Computed values

According to r²SCAN, Cd5HgTe6 (P31m) has a mean atomic volume of 35 Å3/atom.
At the GGA-PBEsol level, BaSrZnB2O6 (Cm) shows a mean atomic volume of 12 Å3/atom.
According to GGA-PBEsol, MgGa2SnAs4 (I-42m) has a mean atomic volume of 25 Å3/atom.
According to MACE-MPA-0 (machine-learned potential), CoGa2 (P4/mmm) has a G_H of 64.35 GPa, a VRH Young's modulus of 164.8 GPa, a maximum phonon frequency at Γ (simulation cell) of 290.0 cm^-1, a ν_VRH of 0.280, a longitudinal acoustic velocity (polycrystalline average) of 5.325 km/s and an isotropic aggregate V_S of 2.943 km/s.
At the GGA-PBEsol level, LaCu (P63/mmc) shows an electronic density of states near the Fermi level (within about 0.2 eV) of 1.258 states/eV per atom, an average Fermi velocity of 3.021 10⁵ m/s, a ħω_p (directional average) of 4.184 eV, a ħω_p,ab of 3.910 eV, a Drude plasma energy ħω_p along the c axis of 4.685 eV and a bulk resistivity × MFP, directional mean of 10.52 10⁻¹⁶ Ω m².
At the G0W0+BSE level, YNbO4 (Cmmm) shows an E_B of the lowest-lying direct exciton of 0.865 eV and an index of refraction at 589 nm (excitons included) of 2.255.
According to r²SCAN, MgCdZnO3 (P63mc) (remark: without LO-TO splitting) has a highest-frequency Γ mode without LO–TO splitting of 627 cm^-1.
According to GGA-PBEsol, ZrHf2CuN (P4/mmm) (remark: without LO-TO splitting) has a highest-frequency Γ mode without LO–TO splitting of 633 cm^-1.
At the OFR2 level, Hf2ZrTiN2 (Amm2) shows an electronic density of states near the Fermi level (within about 0.2 eV) of 0.431 states/eV per atom.
At the M11 level, LaYCu2S4 (P-3m1) shows a theoretical E_g of 7.8 eV.
At the r²SCAN level, BaCu2TiTe3Se (P1) (remark: doubtful) shows an average high-frequency dielectric constant of 9.215 and an orientationally averaged refractive index in the long-wavelength limit of 3.036.
According to vdW-DF, MgY2Li (P4mm) has an electronic density of states near the Fermi level (within about 0.2 eV) of 1.214 states/eV per atom and an average Fermi velocity of 2.143 10⁵ m/s.
At the DD-r²SCANH level, Sc4S2TeSeH4 (C2/m) shows a theoretical E_g of 1.7 eV.
According to r²SCAN, SrScAu2Ga2 (P-3m1) has an electronic density of states near the Fermi level (within about 0.2 eV) of 0.431 states/eV per atom.
At the LDA level, MgPb4Te4Se (C2/m) shows a CBM effective mass of 0.16 m₀.
According to HSE, Hf2TiV3In2C2 (Fmmm) has a theoretical E_g of 0.0 eV.
According to r²SCAN, Mg5Pd (P-62m) (remark: without LO-TO splitting) has a highest-frequency Γ mode without LO–TO splitting of 312 cm^-1.
According to PET-OMat-S (machine-learned potential), Mn3HgSe2Te2 (P3m1) (remark: not the ground state) has a bulk elastic modulus of 37 GPa.
According to GGA-PBEsol, MgAuIn (F-43m) has a lowest zone-center optical phonon frequency (negative if imaginary) of 128.2 cm^-1, an electron-phonon mass enhancement parameter λ of 0.317 and an electron mean free path (EMFP) at room temperature of 17.97 nm.
According to MACE-MPA-0 (machine-learned potential), La2Ni2GeP (P-6m2) (remark: without LO-TO splitting) has a highest-frequency Γ mode without LO–TO splitting of 254 cm^-1.
At the GGA-PBEsol level, Ba2Sn3O8 (C2/m) shows a low-frequency dielectric constant of 11.
According to HSE, SnGeAs2 (I-42d) has an E_form of 0.2 eV per atom.
At the MS-B86bl level, BaSrHgSb2 (Cmc21) shows a mean atomic volume of 36 Å3/atom.
At the GGA-PBEsol level, TaTi3Si4 (Pmm2) shows a lowest zone-center optical phonon frequency (negative if imaginary) of 104.5 cm^-1.